DFT results

r2SCAN-D4/SMD//B3LYP-D4 gives OH⁻-induced splitting of Si(OH)3-SnH3 (SiGeSn model cluster) at its Si–Sn bond under aqueous conditions (3 extra explicit H2O, [etchant] = 1 M, associative pathway) (remark: this method missed its lab check) a free energy of the product complex with respect to the isolated reactants at 25 °C of -100.2 kJ/mol.
ωB97M-V/SMD//B3LYP-D4 predicts that F⁻-induced Si–Ge bond scission in the SiGe model cluster Si(GeH3)2F-GeH3 in water (3 extra explicit H2O, [etchant] = 1 M, associative pathway) (remark: this method missed its lab check) has a free energy of the product complex with respect to the isolated reactants at 25 °C of -73.8 kJ/mol.
ωB97M-V/C-PCM//B3LYP-D4 gives the aqueous cleavage of the Si-O bond of Si(NHSiH3)2(OH)-OSiH3 (a cluster model of silicon oxynitride) by water (helped by H3PO4) (3 further explicit waters, etchant at 1 mol/L, associative path) (remark: this method missed its lab check) a free energy of the product complex with respect to the isolated reactants at 25 °C of 43.1 kJ/mol.
r2SCAN-D4/SMD//B3LYP-D4 gives the aqueous InCl2(H2O)-PH2 + H3PO4 reaction (In–P cleavage, InP cluster model) (1 M etchant, 3 more waters treated explicitly, bond from the metal to the incoming group forms first) (remark: this method missed its lab check; includes the metal's uptake of water; the metal may hold too few waters) a free energy of the product complex with respect to the isolated reactants at 25 °C of -8.9 kJ/mol.
PBE0-D3(BJ)/SMD//B3LYP-D4 gives Si-N bond breaking by H2O (H3PO4-assisted, aqueous, Si3N4 cluster model Si(NHSiH3)3-NH2) (3 extra explicit H2O, [etchant] = 1 M, associative pathway) (remark: this method missed its lab check) a free energy of the product complex with respect to the isolated reactants at 25 °C of -70.7 kJ/mol.
LC-ωPBE-D3(BJ)/SMD//B3LYP-D4 predicts that the aqueous cleavage of the Si-Ge bond of SiH2F-GeH3 (a cluster model of SiGe) by F⁻ (3 further explicit waters, etchant at 1 mol/L, associative path) (remark: this method missed its lab check) has a free energy of the product complex with respect to the isolated reactants at 25 °C of -79.5 kJ/mol.
PBE0-D3(BJ)/SMD//B3LYP-D4 gives the Al–O cleavage reaction Al(OH)2(H2O)–OSi(OH)3 + HF + H3O⁺ in water (aluminum silicate cluster model) (microsolvated by 3 additional H2O, c(preassociated etchant) = 1 mol/L, entering ligand first adds to the metal center) (remark: this method missed its lab check; includes the metal's uptake of water; the metal may hold too few waters; forms with a further bridge, which can be much lower, were left out) a free energy of the product complex with respect to the isolated reactants at 25 °C of -46.4 kJ/mol.
DLPNO-CCSD(T)/CBS//B3LYP-D4 plus ωB97M-V/SMD solvation predicts that the aqueous cleavage of the Si-H bond of Si(OH)F2-H by OH⁻ (3 further explicit waters, etchant at 1 mol/L, associative path) (remark: this method missed its lab check) has a free energy of the product complex with respect to the isolated reactants at 25 °C of -140.8 kJ/mol.